Simulation summary

Calculations on CsNa2Sb (No. 225) with PBEsol yield a calculated bandgap of 0.70 eV.
With HSE06, we obtain for LiScTe2 (No. 166) a calculated bandgap of 1.25 eV.
Calculations on Fr2KSbH2F4 (I4/mmm) with rev-vdW-DF2 yield a calculated bandgap of 1.91 eV.
With HSE06, we obtain for Ba2FO3Sc (No. 129) (-2.4% uniaxial strain along [001]) a calculated bandgap of 5.19 eV.